Simulation summary

When a Ga atom (with a share of the trapped electrons; neighbours O at 1.89, 1.90 and 2.03 Å; nearest metal In at 2.71 Å; 2.91 Å from the defect) at an O vacancy holding one H (charge -1; as H on metal; the missing O was bonded to 2 Ga and 1 Zn; nearest metals Zn at 1.7 Å, Ga at 1.7 Å, Ga at 2.9 Å, Ga at 3.5 Å and In at 3.8 Å) in low-density amorphous InGaZnO4 (4.75 g/cm³) is calculated with LAK on r²SCAN geometries (remark: such values missed their lab check; a learned potential made the glass; metals trap two of the electrons, and in HSE06 such forms are almost never as stable as charge +1; the sign means little, as η is near 1), the quadrupole coupling C_Q of ⁷¹Ga is 18.5 MHz and the field-gradient asymmetry η is 0.98.